DFT results

SrCdSn2O6 in R3, (0001) surface; r²SCAN; γ_surf: 0.74 J/m^2
trigonal AlLuTeO6 in P312, temperature: 300; r²SCAN; maximum directional lattice thermal conductivity at 300 K from the Boltzmann transport equation with r2SCAN: 13.67 W m⁻¹ K⁻¹; Tr(κ_L)/3 of the isotopically pure material at 300 K (BTE, r2SCAN functional): 13.08 W m⁻¹ K⁻¹; proportion of heat-carrying phonon scattering due to four-phonon interactions in an r2SCAN BTE calculation at 300 K: 3.0 %; phonon mean free path at 50% cumulative lattice thermal conductivity at 300 K (BTE, r2SCAN): 62.5 nm; κ_ph,a (300 K, r2SCAN BTE): 13.67 W m⁻¹ K⁻¹; BTE-calculated b-direction phonon thermal conductivity κ_ph at 300 K in r2SCAN: 13.67 W m⁻¹ K⁻¹
(010) orthorhombic Sn2HfS4 surface in Pbam; r2SCAN+rVV10; γ_surf: 0.27 J/m^2
monoclinic V2PtSe6 in C2/m, spin-orbit: if heavy; Eliashberg theory (on r2SCAN's linear response, with PBEsol's spin-orbit correction); isotropic Eliashberg T_c: 0.3 K; T_c (anisotropic Eliashberg, r2SCAN, any SOC correction included): 0.5 K; electron-phonon coupling constant λ: 0.43; Allen-Dynes logarithmic average frequency ω_ln (r2SCAN, any SOC correction included): 10.3 meV; linear specific heat coefficient γ_el (r2SCAN, incl. any SOC correction): 7.40 mJ/(mol K²); clean-limit λ_L (r2SCAN, SOC-corrected where applicable): 124 nm